DFT results

With rev-vdW-DF2//r²SCAN+rVV10, we obtain for the reaction O-H* + Hf(NO3)4 → O-Hf(NO3)3* + HNO3 at a full inhibitor layer of butanethiol (bound by BuSH + OH* → C4H9S* + H2O; 3.3 per nm²), less one molecule per cell, on amorphous HfO₂ surface with an OH density of 6.7 nm⁻² (1.19 nm² surface unit cell) (remark: not checked against measurements; one patch of a glass that a learned potential made) a reaction energy between isolated reactants and isolated products of -0.47 eV.